DFT (PBEsol) predicts that the Ru monomer on W(110) with a quarter of the first-layer atoms replaced by Mn (remark: the added element's arrangement is assumed) has a d(ad–Mn), shortest, most stable site of 2.26 Å, a z_ad − z_top(clean) at the lowest-energy site of 1.54 Å, a Bader charge at the most stable site of -0.57 e and an absolute value of the Hirshfeld-projected spin moment on the adatom, most stable site of 0.02 μ_B.